Task: estimate the DFT (r2SCAN) result for ordered Al0.5Ga0.5N (P4/mmm, tetragonal).
Answer: formation energy per atom -0.78 eV atom⁻¹

Q: What does PET-OMat-S (machine-learned potential) give for Sc2InGaN4 (P2/m)?
A: The formation energy per atom is -0.87 eV atom⁻¹.

Q: What does DFT-PBE give for BiAgNi3 (P-6m2, hexagonal)?
A: The formation energy per atom is 0.31 eV atom⁻¹.

Task: estimate the DFT-PBEsol result for InSc2Y3As6 (P3m1, trigonal).
Answer: formation energy per atom -1.21 eV atom⁻¹